Crystal	Symmetry	Theory	me* [m_e]
monoclinic LiUF₄	C2/c	r2SCAN+U	0.75
monoclinic K₂NdAcTe₄	P2/m	r2SCAN+rVV10	0.54
tetragonal FrSrAs	P4/nmm	r2SCAN+rVV10	0.21
tetragonal SrCa₂SbN	P4/mmm	r2SCAN	0.26